[DFT-PBEsol] Mo2Si3C5 (Imm2), (010) surface, 22.9 Å film: work function = 5.21 eV
[DFT-PBEsol] Ti2ZrHfN4 (110) surface (P4mm, tetragonal), 4.4 Å thick film: work function = 2.72 eV
[DFT (LDA)] RuW4V5, (101)-oriented slab, approximately 9 Å thick, {510} in cubic notation: work function = 3.56 eV
[DFT (r2SCAN)] HfZrZn4, (100) film, about 8 Å thick ({11-20} on the underlying hexagonal axes), with Hg for the outermost Zn: work function = 4.90 eV
[DFT (LDA)] Cu2PS4 (101) surface (I-42m, tetragonal), 13.8 Å thick film: work function = 5.93 eV
[MS0] Ga2AuPdCa (100) surface (P4/nmm, tetragonal), 8.4 Å thick film: work function = 3.87 eV
[DFT-PBEsol] InPtSr, (001)-oriented slab, ca. 14 Å thick, in the ordered crystal's own setting, outermost Pt sites occupied by Au: work function = 3.61 eV
[MGGAC] LaZr2Ga2 (I4/mmm), (100) surface, 8.5 Å film: work function = 3.43 eV
[DFT (r2SCAN)] ZrHfCSi (110) surface (P4/mmm, tetragonal), 12.5 Å thick film: work function = 4.64 eV
[HSE12] AlIn2Sr2 (100) surface (C2/m, monoclinic), 10.4 Å thick film: work function = 3.07 eV
[DFT (r2SCAN)] VNbB (001) surface (I4/mmm, tetragonal), 13.0 Å thick film: work function = 3.57 eV
[rev-vdW-DF2] Al3Rh (0001) surface (P63/mmc, hexagonal), 7.7 Å thick film: work function = 3.74 eV
[vdW-DF3-opt2] MoTa3 (110) surface (Fm-3m, cubic), 9.2 Å thick film: work function = 4.86 eV
[DFT (r2SCAN)] NbScP (010) surface (Pnma, orthorhombic), 7.1 Å thick film: work function = 3.65 eV
[DFT (LDA)] MgNbZn2 (P4/mmm), (110) surface, 8.3 Å film: work function = 4.16 eV
[DFT-PBEsol] WTa4C5 (110) surface (I4/mmm, tetragonal), 8.8 Å thick film: work function = 3.78 eV
[DFT-PBEsol] AlB2-type ZrB2 (P6/mmm), (10-11) surface, 6.5 Å film: work function = 4.05 eV [experiment: ZrB2 (P6/mmm): work function 3.67 eV (extrapolated to 0 K; increases linearly with temperature, thermionic emission)]
[DFT (r2SCAN)] CuAl2-type NiTa2 (100) surface, 9.2 Å thick film: work function = 3.68 eV
[hybrid DFT (HSE06)] Ru2Co3, (100) film, about 11 Å thick ({211} on the underlying cubic axes), with Fe for the outermost Ru (remark: doubtful): work function = 4.48 eV
[DFT (r2SCAN)] ZnRh2Mg2 (101) surface (P4/mbm, tetragonal), 13.2 Å thick film: work function = 3.85 eV
[HISS] CoFe3Mn (100) surface (Cmmm, orthorhombic), 7.9 Å thick film (remark: doubtful: the cells may be in different spin or electronic states, so their differences needn't come from the stated change): work function = 4.41 eV
[hybrid DFT (HSE06)] Cu2Hf (10-11) surface (P6/mmm, hexagonal), 11.2 Å thick film: work function = 4.11 eV
[DFT-PBEsol] In2Ga4Te5Se, Sb substituting for Te (site 3 of 5) in a sheet, 1 in 15 (remark: doubtful): work function = 5.05 eV
[hybrid DFT (HSE06)] IrNb8 (100) surface (I4/mmm, tetragonal), 4.8 Å thick film: work function = 3.74 eV
[DFT-PBEsol] PtTi2 (100) surface (I4/mmm, tetragonal), 6.3 Å thick film: work function = 3.70 eV
[HISS] Au2SiTe4 (101) surface (I-42m, tetragonal), 5.2 Å thick film: work function = 5.77 eV
[DFT (LDA)] MoHfGe (100) surface (Pnma, orthorhombic), 10.4 Å thick film: work function = 3.60 eV
[r²SCAN+D3(BJ)-ATM] Zn2AgY3 (101) surface (P4/mmm, tetragonal), 13.4 Å thick film: work function = 3.39 eV
[HSE06+D3(BJ)] TiAsS4 (P2/m, monoclinic), two-dimensional (2D) nanosheet, 2-layer-thick film (remark: doubtful): work function = 6.16 eV
[HSE12s] Ca2Ni (Pnma), (010) surface, 7.9 Å film: work function = 2.76 eV
[HSE12] Ti2CuAl4 (R3m), (11-20) surface, 5.6 Å film: work function = 3.86 eV
[MGGAC] AlAg2Au5 (100) surface (Pbam, orthorhombic), 14.0 Å thick film: work function = 4.53 eV